According to r2SCAN with HSE06 band edges, a V_N center in Y2(CN2)3 (C2/m, #12) (Wyckoff site 4i, x = 0.31, y = 0, z = 0.67) (remark: further charges may be stable) has a unpaired electrons (charge +1) of 0.00 and a unpaired electrons (charge 0) of 1.
At the r2SCAN with HSE06 band edges level, a K_i center in K3(CO3)F (R-3c, #167) (remark: further charges may be stable) shows a unpaired electrons (charge +1) of 0.00 and a unpaired electrons (charge 0) of 1.
At the r2SCAN with HSE06 band edges level, a V_Hg center in HgP2 (Pna21, #33) (remark: further charges may be stable) shows a unpaired electrons (charge 0) of 0.00, a unpaired electrons (charge -1) of 1 and a unpaired electrons (charge -2) of 0.00.
At the r2SCAN with HSE06 band edges level, an O_i center in ordered Mg0.75Zn0.25O (Cmmm, #65) shows a unpaired electrons (charge +1) of 1, a unpaired electrons (charge 0) of 0.00 and a unpaired electrons (charge -2) of 0.00.
At the r2SCAN+rVV10 with HSE06 band edges level, interstitial Te in HgCd3Te4 (I-42m) shows a unpaired electrons (charge +2) of 0.00, a unpaired electrons (charge +1) of 1 and a unpaired electrons (charge 0) of 0.00.
At the r2SCAN with HSE06 band edges level, Ba on Sr's site in Ba3SrO4 (Cmmm) shows a unpaired electrons (charge +1) of 1 and a unpaired electrons (charge 0) of 0.00.
According to r2SCAN with HSE06 band edges, a V_F center in CaZr2F10 (C2/c, #15) (on the 4e position, fractional coordinates 0, 0.32, 0.25) has a unpaired electrons (charge +1) of 0.00, a unpaired electrons (charge 0) of 1 and a unpaired electrons (charge -1) of 0.00.
At the r2SCAN+rVV10 with HSE06 band edges level, an O_Te center in BiSiTe3 (R-3, #148) shows a unpaired electrons (charge 0) of 0.00 and a unpaired electrons (charge -1) of 1.
According to r2SCAN with HSE06 band edges, a V_Si center in MgAl2SiN4 (I-42m, #121) (remark: further charges may be stable) has a unpaired electrons (charge +4) of 0.00, a unpaired electrons (charge +3) of 1, a unpaired electrons (charge +2) of 0.00, a unpaired electrons (charge -1) of 3, a unpaired electrons (charge -2) of 2 and a unpaired electrons (charge -3) of 1.
At the r2SCAN+rVV10 with HSE06 band edges level, a V_As center in ordered In0.5Al0.5As (R3m, #160) (Wyck. 3a, frac. coords. 0 0 0.62) shows a unpaired electrons (charge +1) of 0.00, a unpaired electrons (charge 0) of 1 and a unpaired electrons (charge -1) of 0.00.
At the r2SCAN with HSE06 band edges level, vanadium substituting for copper in SrCuInS3 (P21/m, #11) shows a unpaired electrons (charge +2) of 2, a unpaired electrons (charge +1) of 3 and a unpaired electrons (charge -2) of 2.
At the r2SCAN with HSE06 band edges level, a Lu_W center in Lu2WO6 (P212121, #19) (remark: further charges may be stable) shows a unpaired electrons (charge -2) of 1 and a unpaired electrons (charge -3) of 0.00.
At the r2SCAN with HSE06 band edges level, a V_O center in ceria (CeO2) (Fm-3m, #225) (remark: further charges may be stable) shows a unpaired electrons (charge +2) of 0.00 and a unpaired electrons (charge +1) of 1.
At the r2SCAN with HSE06 band edges level, a Zr_Lu center in Lu2Sn2O7 (Fd-3m, #227) shows a unpaired electrons (charge +1) of 0.00, a unpaired electrons (charge 0) of 1 and a unpaired electrons (charge -1) of 0.00.
At the r2SCAN with HSE06 band edges level, a V_La center in rhombohedral LaAlO3 (R-3c, #167) shows a unpaired electrons (charge -2) of 1 and a unpaired electrons (charge -3) of 0.00.
At the r2SCAN+rVV10 with HSE06 band edges level, a W_i center in rhombohedral WS2 (remark: further charges may be stable) shows a unpaired electrons (charge +2) of 0.00, a unpaired electrons (charge +1) of 1 and a unpaired electrons (charge 0) of 0.00.